When interstitial O in α-Al2O3 in R-3c (charge +1, spin 1/2, about C1 symmetry, nucleus: Al with 6 O at 1.75 to 1.94 Å, 1.76 Å from the atom with the most spin) is calculated with DD-PBE0 on HSE06 geometries, the aluminum-27 nuclear quadrupole coupling eQV_zz/h is -12.1 MHz and the Voronoi spin population of the atom is -0.007 electrons.